First-principles data

HfSSe(S-Hf-Se)/HfS₂ on sliding AbC AcB → AbC BaC, HfSSe on top and its atoms listed from the bottom, stacking written from the bottom layer up, anion sites capitalized, lattice mismatch fully accommodated by strain by LDA (remark: not checked against measurements) -> peak interlayer shear stress out of AbC BaC stacking 243 MPa